## clean (0001) facet of Ru, H2O adsorbed on a full inhibitor layer of chlorotrimethylsilane (bound by SiMe3Cl → SiC3H8Cl* + ½ H2; 2.5 per nm²), 1.57 nm² cell, gas at 10 Pa
transition-state theory on r2SCAN+rVV10 results
remark: this method missed its lab check on layers' densities and losses; includes a rearrangement of the surface; some of the layer's molecules broke further as it was packed
log₁₀ of the equilibrium fractional surface coverage of the undissociated molecule at 250 °C, reactions excluded: -6.8

## amorphous Si3N4 with 4.3 NH2 and 4.3 NH per nm², bis(1-dimethylamino-2-propoxo)copper adsorbed, 2.33 nm² cell, gas at 10 Pa
transition-state theory on optB88-vdW//r2SCAN+rVV10 results
remark: not checked against measurements; one patch of a glass that a learned potential made; the slab has a lower form
log₁₀ of the equilibrium fractional surface coverage of the undissociated molecule at 250 °C, reactions excluded: -1.2

## clean (110) facet of W, MoCl5 adsorbed on a full inhibitor layer of benzoic acid (bound by PhCOOH → C7H5O2* + ½ H2; 2.0 per nm²), less one molecule per cell,, 1.48 nm² cell, gas at 10 Pa
transition-state theory on rev-vdW-DF2//r2SCAN+rVV10 results
remark: not checked against measurements; with estimated vibrations
log₁₀ of the equilibrium fractional surface coverage of the undissociated molecule at 400 °C, reactions excluded: 0.0

## clean (111) facet of Cu, Si(NCO)4 adsorbed on a full inhibitor layer of aniline (bound by aniline → C6H6N* + ½ H2; 5.4 per nm²), 1.48 nm² cell, gas at 10 Pa
transition-state theory on optB88-vdW//r2SCAN+rVV10 results
remark: not checked against measurements; with estimated vibrations
log₁₀ of the equilibrium fractional surface coverage of the undissociated molecule at 250 °C, reactions excluded: -9.1

## clean c-TaN(100), distorted, tetrakis(dimethylamido)hafnium adsorbed on a full inhibitor layer of 3-hexyne (bound by hexyne → C6H9* + ½ H2; 3.2 per nm²), 1.54 nm² cell, gas at 10 Pa
transition-state theory on optB88-vdW//r2SCAN+rVV10 results
remark: not checked against measurements; its electronic state is in doubt; the ideal slab's distortion is peculiar to this cell; with estimated vibrations
log₁₀ of the equilibrium fractional surface coverage of the undissociated molecule at 250 °C, reactions excluded: -6.4

## clean (110) facet of Mo, MoO2Cl2 adsorbed on a full inhibitor layer of butanethiol (bound by BuSH → C4H9S* + ½ H2; 5.9 per nm²), less one molecule per cell,, 1.54 nm² cell, gas at 10 Pa
transition-state theory on optB88-vdW//r2SCAN+rVV10 results
remark: not checked against measurements; it binds more strongly between the inhibitors; the adsorbed precursor is ionized, so this holds only at about one per cell; with estimated vibrations
log₁₀ of the equilibrium fractional surface coverage of the undissociated molecule at 400 °C, reactions excluded: -6.4

## hydroxylated monoclinic HfO2(-111) slab with a terminal OH density of 2.3 nm⁻² and a bridging OH density of 2.3 nm⁻², tetrakis(ethylmethylamido)hafnium adsorbed, 1.31 nm² cell, gas at 10 Pa
transition-state theory on ωB97M-V//r2SCAN+rVV10 results
remark: not checked against measurements
log₁₀ of the equilibrium fractional surface coverage of the undissociated molecule at 250 °C, reactions excluded: 0.0

## clean tungsten-terminated WC(0001), tricarbonyl(trimethylenemethane)ruthenium adsorbed on a full inhibitor layer of aniline (bound by aniline → C6H6N* + ½ H2; 3.4 per nm²), less one molecule per cell,, 0.88 nm² cell, gas at 10 Pa
transition-state theory on rev-vdW-DF2//r2SCAN+rVV10 results
remark: not checked against measurements; the layer has a lower form; with estimated vibrations
log₁₀ of the equilibrium fractional surface coverage of the undissociated molecule at 250 °C, reactions excluded: 0.0